Simulation summary

Compound & Case & Method & Remark & Result \\
\hline
bare W(110) & Si atom (in ClSi; bonded to Cl, and to 4 W of the surface) of reacted SiCl4 (split into ClSi (on W) and 3 × Cl (on W)), coverage 0.88 per nm² & RPBE ΔSCF on r²SCAN+rVV10 geometries & not checked against measurements; other products may be lower & ΔBE(Si 2p3/2) vs. Si bonded to 4 Cl in gas-phase SiCl₄, after adding the work function Φ of the adsorbate-free surface -5.84 eV \\
clean α-Al₂O₃(0001) & Si atom (bonded to 2 C and 2 N) of intact adsorbed SiMe2(NMe2)2, coverage 0.73 × 10¹⁴ cm⁻² & HSE06 ΔSCF on r²SCAN+rVV10 geometries & not checked against measurements; at best metastable, as a reacted form is lower & change in Si 2p3/2 binding energy from that of Si bonded to 2 N and 2 C in bis(dimethylamino)dimethylsilane (BDMADMS) vapour 1.57 eV \\